According to r2SCAN, Al<sub>4</sub>FeGe<sub>2</sub>La (R-3m) has a heat of formation of -0.3 eV/atom. According to WC, CuNiSiSr (P6<sub>3</sub>mc) (remark: doubtful: it includes the strain energy of another functional's geometry) has a heat of formation of -0.4 eV/atom. According to HSE06, As<sub>2</sub>GaIn<sub>3</sub>N<sub>2</sub> (Cm) has a heat of formation of 0.0 eV/atom. At the r²SCAN+SOC level, La<sub>3</sub>S<sub>3</sub>SeTe<sub>2</sub>Tl<sub>3</sub> (Cm) shows a heat of formation of -1.6 eV/atom. According to r2SCAN, Ni<sub>4</sub>PdZn<sub>5</sub> (P4/mmm) has a heat of formation of -0.3 eV/atom. According to OFR2, Co<sub>2</sub>PtSi<sub>2</sub> (P4/mbm) (remark: doubtful: it includes the strain energy of another functional's geometry) has a heat of formation of -0.5 eV/atom. At the r2SCAN level, MnAu4 (I4/m) shows a heat of formation of -0.2 eV/atom. At the LDA level, Au2SnSb (R-3m) shows a heat of formation of -0.1 eV/atom.